DFT results

r2SCAN shifted to the HSE06 gap + SOC gives KAuZrTe3 (space group P2_1/m, monoclinic) a calculated absorption onset relative to the band gap of 0.32 eV, a threshold energy for direct absorption of 10 per micrometer of 1.66 eV, an α at 589 nm (direct transitions only) of 16 per μm and an ideal solar conversion efficiency of a 0.5 micron thick PV cell without phonon-assisted absorption of 5.4 %. r2SCAN+U shifted to the HSE06 gap gives RaCuFeCmO5 (space group P4mm) a calculated absorption onset relative to the band gap of 0.61 eV, a threshold energy for direct absorption of 10 per micrometer of 3.29 eV, an α at 589 nm (direct transitions only) of 0.00 per μm and an ideal solar conversion efficiency of a 0.5 micron thick PV cell without phonon-assisted absorption of 4.3 %. r2SCAN+rVV10 shifted to the HSE06 gap gives RbPtPaS3 (space group Cmcm, orthorhombic) a calculated absorption onset relative to the band gap of 0.21 eV, a threshold energy for direct absorption of 10 per micrometer of 2.11 eV, an α at 589 nm (direct transitions only) of 8.9 per μm and an ideal solar conversion efficiency of a 0.5 micron thick PV cell without phonon-assisted absorption of 25.6 %. r2SCAN+rVV10 shifted to the HSE06 gap gives Na3UGe2Se6 (space group C2/m, monoclinic) a calculated absorption onset relative to the band gap of 0.16 eV, a threshold energy for direct absorption of 10 per micrometer of 2.26 eV, an α at 589 nm (direct transitions only) of 8.0 per μm and an ideal solar conversion efficiency of a 0.5 micron thick PV cell without phonon-assisted absorption of 26.7 %.